Simulation summary

Formula & Space group & System & Method & Remark & Ionization energy [eV] \\
\hline
Y4N2Te3 & C2/m & (010) surface, 6.1 Å film & HLE16 & - & 4.75 \\
Y$_{3}$Sc$_{2}$AlN$_{6}$(010) & C2/m & film 14.7 angstroms in thickness & r2SCAN+rVV10 & - & 2.97 \\
Sr2YSbO6 & R-3 & (11-20) surface, 11.7 Å film & HLE16 & - & 6.85 \\
ordered Sn$_{0.5}$Ge$_{0.5}$Te(100) & Fdd2 & film 19.4 angstroms in thickness & PBEsol & - & 4.42 \\
CdHgZnSe$_{3}$(010) & Cm & film 6.3 angstroms in thickness & optB86b-vdW & - & 5.64 \\
Sr$_{2}$MgBi$_{2}$(110) & Cmc2$_{1}$ & film 9.4 angstroms in thickness & HISS & - & 3.41 \\
Li$_{2}$HfBr$_{6}$ & P-31m & atomically thin sheet, 1L & HSE06+D3 & - & 8.09 \\
NaAlSe$_{2}$(100) & I4/mcm & film 7.5 angstroms in thickness & HSE06 & - & 6.81 \\
MgPb$_{4}$S$_{2}$Se$_{3}$(11-20) & R3m & film 6.2 angstroms in thickness & r2SCAN & doubtful: the cells may differ in a second way, such as a distortion that only some of them made, so their differences needn't come from the stated change & 4.74 \\
CdI$_{2}$ & R-3m & atomically thin sheet, 2L & rVV10 & - & 6.38 \\
In$_{2}$HfO$_{5}$ & - & (001)-oriented film, approximately 11 Å thick, indexed in the unit cell of the ordered structure & PBEsol & - & 6.18 \\
CsBH4 & F-43m & (001) surface, 14.4 Å film & r2SCAN & - & 6.70 \\